First-principles data

| crystal | symmetry | case | functional | computed energy band gap [eV] |
|---|---|---|---|---|
| Y3ScAl2N6 | C2/m | - | evGW0@r2SCAN | 1.5 |
| Nb5Mo4Co | P4/mmm | (110) surface, 4.5 Å film | PBEsol | 0.0 |